| Crystal | Functional | Result |
|---|---|---|
| Σ9(114) GB in Cu (model 2) | PET-MAD (a learned potential) | E_GB 0.74 J m⁻²; excess volume 0.281 Å |
| a Σ9(114) grain boundary in Mo, second form | r²SCAN | E_GB 2.40 J m⁻²; excess volume 0.0746 Å; area-specific resistance (ASR) 0.978 fΩ m² |
| a (11-21) grain boundary in Ru | PET-MAD (a learned potential) | E_GB 0.68 J m⁻²; excess volume 0.0357 Å |